Q: What does DFT-r2SCAN give for Y₂B₄C (Pbam, No. 55)?
A: The mass per unit volume is 4.82 g/cc, the energy relative to competing phases is 84 meV per atom, the atomization energy per atom is 6.37 eV/atom and the DOS(E_F) is 0.20 per eV per atom.

Task: estimate the r2SCAN+U result for Ca₈La₈Mn₇Fe₈ScO₄₈ (P1, No. 1).
Answer: mass per unit volume 5.59 g/cc, energy relative to competing phases 10 meV per atom and DOS(E_F) 0.10 per eV per atom

Q: What does DFT-r2SCAN give for PbFCl-type lanthanum fluoride selenide (P4/nmm, No. 129)?
A: The E_form is -3.34 eV/atom.

Q: What does DFT-r2SCAN give for Sb₂₄BAs₇S₄₈ (Cm, No. 8)?
A: The net magnetic moment μ is 0.00 μB per atom.